First-principles data

Task: estimate the r2SCAN result for an In atom (bonded to 6 O; 3.75 Å from the defect) at an O vacancy (charge 0; the missing O was bonded to 2 In and 1 Ga; nearest metals In at 1.7 Å, In at 2.1 Å, Ga at 2.4 Å, Ga at 3.1 Å and Ga at 3.4 Å) in melt-quenched amorphous InGaZnO4 (quench rate 270 K/ps) (remark: such values missed their lab check, which had only other elements; a learned potential made the glass; the structure isn't a minimum in HSE06).
Answer: indium-115 quadrupolar coupling C_Q 111 MHz and asymmetry parameter η of the electric field gradient tensor 0.60